DFT results

* Pd6AuAl in #63: DFT (r2SCAN) calculated E_gap 0.00 eV
* AgCuGaAlTe4 in #82: hybrid DFT (HSE06) calculated E_gap 1.51 eV
* MgWOsZn in #216: DFT (r2SCAN) calculated E_gap 0.00 eV
* Sr2Sb2O7 in #227: hybrid DFT (HSE06) calculated E_gap 0.07 eV; vs experimental value: Sr2Sb2O7 (Imma): band gap 3.86 eV
* Mg13In4Al12 in #217: DFT (r2SCAN) calculated E_gap 0.00 eV
* Rb4BaSrTh2O8 in #12: hybrid DFT (HSE06) calculated E_gap 4.30 eV
* PbSn2(SO4)2(SeO4)4 in P-1: r²SCAN+rVV10 calculated E_gap 2.13 eV
* BeHf4Zr2Cl12 in #2: r²SCANh calculated E_gap 1.69 eV
* InAl3P4 in P63mc: hybrid DFT (HSE06) calculated E_gap 2.32 eV
* Cu12SnSi5O18 in #1: DD-r²SCANH with spin-orbit coupling calculated E_gap 2.99 eV
* Na16Hg3Te8 in #139: r²SCAN+rVV10 calculated E_gap 1.41 eV
* HfSeS in #156: hybrid DFT (HSE06) calculated E_gap 1.52 eV
* Li3Sb(OH)6F2 in #166: hybrid DFT (HSE06) calculated E_gap 5.91 eV
* Rh5InAs2 in Pbam: hybrid DFT (HSE06) calculated E_gap 0.00 eV
* CuAl2O3(OH) in #31: r²SCAN+D4 calculated E_gap 2.82 eV
* IrTa7Nb7ReO40 in P1: r²SCANh calculated E_gap 1.19 eV
* LiDyS2 in #166: hybrid DFT (HSE06) (remark: 4f levels left out) calculated E_gap 2.82 eV
* MgSc2O4 in #227: GW (G0W0 from r²SCAN) calculated E_gap 6.81 eV
* Mn3Al2Si3O12 in #230: hybrid DFT (HSE06) calculated E_gap 5.38 eV
* Rb31BaAcTi7O32 in #1: r²SCANh calculated E_gap 3.19 eV
* Ca4(CN2)N2 in #62: r²SCAN+rVV10 calculated E_gap 2.01 eV
* Ca3V2H4Si2O8 in #142: hybrid DFT (HSE06) calculated E_gap 3.47 eV
* In3Ga27Sn2O48 in #1: r²SCANh calculated E_gap 0.70 eV
* BeNiAl4O8 in #36: r²SCAN+U calculated E_gap 4.51 eV
* Sr16PdTi15O48 in #225: hybrid DFT (HSE06) calculated E_gap 3.39 eV
* LiNH2 in P-421m: GW (G0W0 from r²SCAN) calculated E_gap 6.57 eV
* cubic ZnIn2S4 in #227: r²SCAN+rVV10 calculated E_gap 1.92 eV; vs experimental value: band gap 2.4 eV (spinel, 80 K, photoluminescence and resonant Raman)
* LiBaP in P63/mmc: r²SCAN+rVV10 calculated E_gap 1.32 eV
* BeSi3As2 in I-4m2: hybrid DFT (HSE06) calculated E_gap 1.12 eV
* Sr26Zn12HfO40 in #8: hybrid DFT (HSE06) calculated E_gap 2.64 eV
* Rb4Sc3Sb3Se8 in #164: r²SCAN+rVV10 calculated E_gap 0.78 eV
* BeWO4 in #216: hybrid DFT (HSE06) calculated E_gap 6.31 eV